compound; space group; case; method; remark; result
(0001)-oriented wurtzite Al₀.₆₇Sc₀.₃₃N between short-circuited titanium-terminated TiN(111) electrodes; -; 8 cation planes thick, ordered alloy with zigzag chains of the rarer cation, rock-salt TiN strained to fit the film, abrupt single-domain model, with 1 N removed and 1 O added for each outermost cation at its top interface, polarized away from the top interface; r2SCAN+rVV10; "not checked against measurements; the electrode is strained by up to 5.6%; includes any change in the interface's reconstruction"; change in total energy upon N replacement at the stoichiometric interface, relative to N₂ and O₂ at 0 K, uncorrected -1.89 eV per N replaced
an O vacancy in amorphous In2O3; -; 180-atom sample no. 7; HISS + transition-state theory with r2SCAN prefactors; "a learned potential made the glass; not checked against measurements; corrected for the glass's own relaxation"; base-10 logarithm of the diffusivity prefactor D_0 in cm²/s in the +2 charge state, 100–400 °C -0.4
cubic aluminum (Al); Fm-3m, no. 225; Cd dissolved; optB86b-vdW on r2SCAN geometries; the same calculation in r2SCAN missed its lab check on differences between solutes; activation energy for vacancy-mediated diffusion at equilibrium, referenced to the most stable site 0.99 eV
tetragonal Al₃Ru₂; I4/mmm, no. 139; In dissolved, rich limits set by the pure elements or spontaneous vacancies, ignoring other compounds; PBEsol on r2SCAN geometries; "the same calculation in r2SCAN missed its lab check; this route is in doubt"; "equilibrium E_a for Ru-vacancy-assisted diffusion from the ground-state site, Ru-rich 7.29 eV; Ru-rich equilibrium activation enthalpy of diffusion via V_Al, with its most stable site as the zero of energy 3.09 eV; Al-rich equilibrium activation enthalpy of diffusion via V_Ru, with its most stable site as the zero of energy 3.75 eV; equilibrium E_a for Al-vacancy-assisted diffusion from the ground-state site, Al-rich 5.14 eV"
amorphous In-Zn mixed oxide with a molar In-to-Zn ratio of 1:2; -; "O atom (bonded to 3 In and 1 Zn; 2.95 Å from the defect) at an O vacancy holding one H (charge -1; as H on metal; the missing O was bonded to 5 Zn; nearest metals Zn at 1.8 Å, Zn at 1.9 Å, Zn at 2.1 Å, Zn at 2.2 Å and Zn at 2.3 Å)"; HSE06 on r2SCAN geometries; "such values missed their lab check; a learned potential made the glass; it may ionize in a larger cell; metals trap two of the electrons, and in HSE06 such forms are almost never as stable as charge +1"; ¹⁷O quadrupolar coupling constant C_Q 2.63 MHz
germanium (Ge); -; substitutional cadmium dopant, at the measured lattice, charge -1, spin 1/2, about Cs symmetry, nucleus: Ge with 4 Ge at 2.43 to 2.46 Å, 6.28 Å from the atom with the most spin; PBEsol on HSE06 geometries; "probably depends on the cell's size; sensitive to the k-mesh; the isotropic part lacks core polarization"; "a_iso(⁷³Ge) -1.62 MHz; b(⁷³Ge) (hyperfine tensor with A∥ = a + 2b) -0.84 MHz"
amorphous In-Zn oxide (In:Zn = 2:1); -; "O atom (of a hydroxyl; neighbours Zn at 1.96 Å (which has 4 O), In at 2.30 Å (6 O), In at 2.30 Å (5 O); H at 0.975 Å; 0.98 Å from the defect) at interstitial H (charge +1; as a hydroxyl; nearest metals In at 2.6 Å, Zn at 2.6 Å, In at 2.7 Å, In at 2.7 Å and In at 3.0 Å)"; HSE06 ΔSCF on r2SCAN geometries; "a learned potential made the glass; includes a lasting rearrangement of the glass; without the cell's charged background, about 0.2 eV higher per unit of positive charge"; O 1s core-level shift (CLS) from the mean O binding energy in the pristine film 1.90 eV
ordered Hf₀.₅Zr₀.₅O₂; Pc, no. 7; complex formed by yttrium incorporated on the hafnium sublattice and hydrogen at an interstitial site, polar orthorhombic phase, Hf and Zr in alternate (001) planes, charge -1, spin 1/2, about C1 symmetry, nucleus: Zr with 7 O at 2.03 to 2.30 Å, 3.55 Å from the atom with the most spin; PBEsol on HSE06 geometries; this charge is never the stable one; atomic spin population (Voronoi partitioning) 0.010 electrons
interstitially incorporated H close to where an amorphous Al₂O₃ film meets bixbyite-phase In₂O₃(001); -; 1.2 Å into the amorphous Al2O3 from interface 1, bonded to 1 O at charge +1, bonded to 2 In at charge -1; TASK; "one site in one model; its depth differs with its charge; the same calculation in HSE06 missed its lab check"; effective correlation energy U_eff at charge state 0 -4.23 eV
monolayer α-In₂Se₃-type In₂SeTe₂ whose planes run Se, In, Te, In, Te from the bottom; -; relaxed from a polar start, fourfold metal below and sixfold above; DFT-r2SCAN; not checked against measurements; lattice parameter 4.241 Å
the reaction MoHCp(CO)3* → MoHCp(CO)2* + CO* on Mo(110) precovered with 1.7 (Cp) per nm²; -; 1.75 nm² cell; RPBE//rev-vdW-DF2; "an earlier saddle may be higher; the clean surface's value is doubtful"; transition-state destabilization relative to the clean surface, both energies referenced to the gas (positive = less stable) 0.23 eV
gallium(III) arsenide (GaAs); -; complex formed by silicon incorporated on the gallium sublattice and a gallium vacancy, charge 0, Cs symmetry, local vibrational mode: the 2nd highest of 3; DFT-r2SCAN; the ground state's spin is unsure; "harmonic vibrational frequency 361 cm^-1; harmonic wavenumber for a supercell of 64 lattice sites with single-k-point sampling 365 cm^-1; harmonic wavenumber for ²⁸Si → ³⁰Si isotopic substitution at the Si atom of the defect 351 cm^-1"
hydroxylated monoclinic ZrO2(-111), with 4.5 bridging OH per nm²; -; Si atom (bonded to 4 F, and to 2 O of the surface) of intact adsorbed SiF4, coverage 0.75 per nm²; HSE06 ΔSCF on r2SCAN+rVV10 geometries; "not checked against measurements; a bond of the surface opens"; Si 2p3/2 binding energy shift relative to Si bonded to 4 F in gas-phase SiF₄ -3.96 eV
iridium (100) surface, bare before adsorption, with 20.4 × 10¹⁴ O atoms/cm² adsorbed; -; 1.18 nm² cell; r2SCAN+rVV10; "a rebuilt layer, which a real surface needn't reach; from a provisional projection; r2SCAN+rVV10's magnetism here may be an artefact; this coverage is unstable against its neighbours, or a lower structure was missed"; "mean ICOHP per O-Ir bond, added O with 2 Ir neighbors -5.10 eV; mean BO(O–Ir) by ICOBI, added O bonded to 2 Ir 0.65"
magnesia (MgO); -; complex formed by sodium incorporated on the magnesium sublattice and a magnesium vacancy, charge -1, spin 1, about C2v symmetry, nucleus: Mg with 6 O at 2.04 to 2.15 Å, 2.15 Å from the atom with the most spin, mean of 4 alike; DFT-HSE06; the isotropic part lacks core polarization; "smallest-magnitude principal value of the ²⁵Mg hyperfine tensor 0.92 MHz; ²⁵Mg principal hyperfine coupling constant of intermediate magnitude 1.23 MHz; largest-magnitude principal value of the ²⁵Mg hyperfine tensor 1.31 MHz"
amorphous In-Ga oxide (In:Ga = 1:5); -; O atom (bonded to 1 In and 2 Ga at 1.84 to 2.24 Å), defect-free, quenched sample 8; HSE06 on r2SCAN geometries; "such values missed their lab check; a learned potential made the glass"; ¹⁷O quadrupolar coupling constant C_Q 5.78 MHz
ClF₃ adsorbed on monolayer WSe₂ (freestanding); -; coverage 0.66 per nm², intact; rev-vdW-DF2//r2SCAN+rVV10; not checked against measurements; ΔE_ads (negative means binding) -0.48 eV
H interstitial close to the Si(001)/HfSiO₄ interface; -; 0.2 Å into the amorphous HfSiO4 from interface 1, the upper (001) face of Si against HfSiO4, bonded to 1 Si at charge +1, bonded to 1 Si at charge -1; TASK; "one site in one model; one charge is only metastable; not converged with the cell's size; its depth differs with its charge; the same calculation in HSE06 missed its lab check"; (+1/-1) charge transition level above the Si VBM 1.14 eV
zinc(II) oxide (ZnO); -; complex formed by sodium incorporated on the zinc sublattice and sodium incorporated on the zinc sublattice, charge -1, spin 1/2, about Cs symmetry, nucleus: O with 3 Zn at 1.92 to 1.93 Å and 1 Na at 2.19 Å, 3.3 Å from the atom with the most spin; DFT-HSE06; -; local p-channel spin population (PAW-sphere projection) 0.023 electrons
atomic Al adlayer on Rh(100); -; 1.16 nm² cell; rev-vdW-DF2; not checked against measurements; "mean formation energy per adsorbate at 0.9 per nm², against Al(s) -1.77 eV; mean formation energy per adsorbate at 3.4 per nm², against Al(s) -1.74 eV; mean formation energy per adsorbate at 5.2 per nm², against Al(s) -1.71 eV; mean formation energy per adsorbate at 6.9 per nm², against Al(s) -1.72 eV; mean formation energy per adsorbate at 8.6 per nm², against Al(s) -1.68 eV; mean formation energy per adsorbate at 10.3 per nm², against Al(s) -1.61 eV"
monoclinic gallium(III) oxide; -; complex formed by lithium incorporated on the gallium sublattice and an oxygen vacancy, on the Ga site with 6 O neighbours at a mean 2.00 Å and the O site with 3 Ga neighbours at a mean 1.87 Å, net spin 1 μB at charge -1 and 0 μB at charge -2, in a metastable form at charge -1; DFT-HSE06; "one charge is never the lowest (negative U); the host also self-traps holes; such barriers missed their lab check, and real ones can be far lower"; ΔE_b for h⁺ capture (Marcus), initial charge state -2 0.28 eV
bare β-Si3N4(0001); -; C atom (bonded to 3 C) of intact adsorbed Ru(EtCp)2, coverage 0.67 per nm²; r2SCAN on r2SCAN+rVV10 geometries; "the surface is metastable, as it has a lower form; partly dissociated, with a bond stretched by over 18%"; Bader charge on C in the ground state -0.08 e
Si dangling orbital (•Si≡Ge2O) in the near-interface region of HfO₂/SiO₂ on (001)-oriented Si₀.₇₅Ge₀.₂₅ strained to the Si lattice; -; 0.4 Å into the Si0.75Ge0.25 from interface 4, the lower (001) face of Si0.75Ge0.25 against SiO2, total charge 0, reaction: Si-H + H2S → Si-SH + H2; HSE06 + transition-state theory with a kT/h prefactor; "one path at one site in one model; more than one step, with one saddle converged; not checked against measurements"; "log10 of the zero-point-energy-corrected forward reaction frequency in Hz (s⁻¹) at 125 °C -6.1; log10 of the zero-point-energy-corrected forward reaction frequency in Hz (s⁻¹) at 400 °C 1.9"
gaseous VO(OiPr)3; -; name: triisopropoxooxovanadium; G0W0@ωB97X-D3(BJ)//ωB97X-D3(BJ); not checked against measurements; "binding energy of occupied level 13, counted from the highest, with levels of like energy grouped 14.8 eV; binding energy of occupied level 14, counted from the highest, with levels of like energy grouped 15.5 eV; binding energy of occupied level 15, counted from the highest, with levels of like energy grouped 16.2 eV; binding energy of occupied level 16, counted from the highest, with levels of like energy grouped 19.3 eV; binding energy of occupied level 17, counted from the highest, with levels of like energy grouped 19.4 eV; binding energy of occupied level 18, counted from the highest, with levels of like energy grouped 22.5 eV"